First-principles data

Within r2SCAN meta-GGA, a Clᵢ center in orthorhombic TiSi₂ (titanium disilicide) (space group Fddd, no. 70) (ground-state site, kick-out geometry with Cl on the Si site, Cl neighbors: 5 Ti and 10 Si, matrix Si shifted off-lattice) is found to have a nearest Cl–Ti separation of 2.55 angstrom, a nearest Cl–Si separation of 2.78 angstrom and an off-center displacement of Cl from the vacancy at the nearest ideal Si site of 0.11 angstrom.